Computed values

With DFT (r2SCAN), we obtain for Ag1 La1 O3 [R-3c, #167] (cell parameters taken from LaCuO<sub>3</sub>) (remark: without LO-TO splitting) a highest optical phonon frequency at Γ of 800 cm⁻¹. With DFT (r2SCAN), we obtain for Ge2 Se1 Sn4 Te5 [P3m1, #156] (remark: without LO-TO splitting) a highest optical phonon frequency at Γ of 163 cm⁻¹. With DFT (PBEsol), we obtain for Al1 In1 Ni2 Pt2 Ti2 [P-4m2, #115] (-0.5% strain applied along the [001] axis) (remark: without LO-TO splitting) a highest optical phonon frequency at Γ of 328 cm⁻¹. With PET-OMat-S (machine-learned potential), we obtain for Ba1 I4 Li2 [C2/m, #12] (remark: without LO-TO splitting) a highest optical phonon frequency at Γ of 291 cm⁻¹. Calculations on Se2 Te1 [C2/m, #12] with optPBE-vdW (remark: without LO-TO splitting) yield a highest optical phonon frequency at Γ of 193 cm⁻¹. With r2SCAN+D3(BJ), we obtain for Nb3 Re1 S8 [R3m, #160] (remark: without LO-TO splitting) a highest optical phonon frequency at Γ of 414 cm⁻¹. With SevenNet-0+D3(BJ) (machine-learned potential), we obtain for H6 In1 Li1 Ru1 [P312, #149] (remark: without LO-TO splitting) a highest optical phonon frequency at Γ of 1771 cm⁻¹. Calculations on Co5 Si1 [Cmmm, #65] with DFT (PBEsol) (remark: without LO-TO splitting) yield a highest optical phonon frequency at Γ of 325 cm⁻¹.